| compound | system | method | remark | result |
|---|---|---|---|---|
| amorphous HfO2 with 6.7 OH per nm² | reaction O-H* + SiMe2(nBu)(NMe2) → O-SiMe2(nBu)* + HNMe2 (SiMe2(nBu)(NMe2) = butyl(dimethylamino)dimethylsilane), 1.19 nm² cell | r2SCAN+rVV10 | not checked against measurements; one patch of a glass that a learned potential made | ΔE_r for forming the adsorbed products from the non-interacting reactants -2.01 eV; overall reaction energy, separated reactants to separated products -1.16 eV; byproduct desorption energy, E_des 0.85 eV |
| one Sn atom on free-standing pristine monolayer 1H-MoTe2 | - | HSE06+rVV10 on r2SCAN+rVV10 geometries | the same calculation in r2SCAN+rVV10 missed its lab check; the top is a crossing of two electronic states | transition-state energy for penetration relative to the free atom 0.79 eV |
| antipolar orthorhombic (Pbca) ZrO2 with Ca on 9.38% of the cation sites and compensating vacancies on 4.69% of the O sites | stress-free, one quasi-random Zr29Ca3O61 cell | DFT (PBEsol) | not checked against measurements; the polar phase is strongly distorted | energy relative to the polar orthorhombic Pca2_1 phase -22.1 meV per formula unit |
| low-density amorphous InGaZnO4 (4.75 g/cm³) | O atom (bonded to 1 In and 2 Ga; 2.92 Å from the defect) at interstitial H (charge -1; as H on metal; nearest metals Zn at 1.7 Å, In at 2.1 Å, Zn at 2.9 Å, In at 2.9 Å and Ga at 3.3 Å) | HSE06 on r2SCAN geometries | such values missed their lab check; a learned potential made the glass; usually not the lowest form at this charge | ¹⁷O NMR quadrupolar coupling parameter C_Q 5.44 MHz |
| reaction cyclo[CH(Si)CHCHCHCH]* → (Cp)* + Si* on Si-terminated TiSi(210) (axes b < c < a) | - | r2SCAN+rVV10//rev-vdW-DF2 | not checked against measurements | surface reaction energy ΔE, each adsorbate in its own cell -0.63 eV |
| freestanding Hf0.5Zr0.5O2 membrane with (001) faces and 8 cation layers, derived from the polar oIII polymorph (Pca2_1) | polar axis c, Hf and Zr in alternate planes, in-plane lattice relaxed, with areas as cut, bare, faces named by its polarization as cut | r2SCAN+rVV10 | not checked against measurements; the film left that phase as it relaxed, and what it became depends on the search; the k-mesh can miss a band edge | ionization energy I at the face with positive polarization charge 8.27 eV; E_vac − E_VBM at the negative polar surface 8.26 eV; electron affinity (positive polarization face) 3.51 eV; χ (P⁻ surface) 3.50 eV; calculated VBM–CBM gap (counting any surface states) 4.76 eV |
| anatase TiO2 supercell of 24 formula units with 2 Ti replaced by Sc and 1 O vacancy | lowest arrangement found, stress-free, space group Pmm2, the ideal anatase cell's axes a ≤ b | PBEsol on r2SCAN+rVV10 geometries | this method missed its lab check | aa component of the electronic dielectric tensor 6.52; relative permittivity at optical frequencies for E ∥ b 6.28; optical permittivity ε_∞ along c 5.94 |
| corundum (aluminum oxide) | Hf–H defect pair (Hf_Al–H_i), charge -2, C1 symmetry, atom: the defect's H, with 1 Al and 1 Hf as neighbours | r2SCAN meta-GGA | - | Al–H–Hf bond angle 100 degrees |